Simulation summary

compound	space group	system	theory	result
Co2GeNi2Si3	Pm	-	WC	average volume per atom 12.1 Å³ per atom
B2 AlNi	Pm-3m	(001) biaxial strain, ε = -0.75%	EAM (force field)	softest optical mode frequency at q = 0 (negative if unstable) 324.3 cm⁻¹
C5Ta4W	R-3m	-	MACE-MPA-0 (machine-learned potential)	formation energy from the elements -0.47 eV/atom
ordered ZnSe0.8Te0.2	I-4m2	+1.5% [110]/[001] shear strain	DFT-r2SCAN	nearest-neighbor distance averaged over all atoms 2.476 Å; shortest Zn nearest-neighbour distance 2.459 Å; longest Zn bond length in the first coordination shell 2.605 Å